DFT results

HSE06 predicts that a chlorine substitutional on oxygen in monoclinic ZrO2 (space group P2_1/c) (charge 0, spin 1/2, on the O site with 3 Zr at a mean 2.09 Å, about C1 symmetry, nucleus: Cl with 3 Zr at 2.44 to 2.60 Å and 3 O at 2.64 to 2.71 Å, part of the defect, 2.44 Å from the atom with the most spin) has a quadrupole coupling eQVzz/h of ³⁵Cl of 10.1 MHz, a field-gradient asymmetry η of 0.87, a net spin on the atom (in its Voronoi cell) of 0.015 electrons, a net p spin on the atom (in its PAW sphere) of -0.003 electrons and a net d spin on the atom (in its PAW sphere) of 0.004 electrons.

PBEsol on HSE06 geometries gives a chlorine substitutional on carbon in β-SiC (3C polytype, charge +2, spin 1/2, about Td symmetry, nucleus: Cl with 4 Si at 2.30 to 2.31 Å, part of the defect, 2.3 Å from the atom with the most spin) (remark: the cell is far too small for this state) a quadrupole coupling eQVzz/h of ³⁵Cl of 0.00 MHz and a net spin on the atom (in its Voronoi cell) of 0.011 electrons.